[MS1] tetragonal AgCuSnTe4Zn (No. 82), Au incorporated on the Zn sublattice, on 1 of 5 sublattice sites (remark: doubtful: it includes the strain energy of another functional's geometry): substitution energy = 0.63 eV
[HSE06] (100)-oriented tetragonal Cu4Pt5 surface (No. 139), thickness t = 16.1 Å (remark: doubtful: it includes the strain energy of another functional's geometry): surface energy = 1.64 J/m²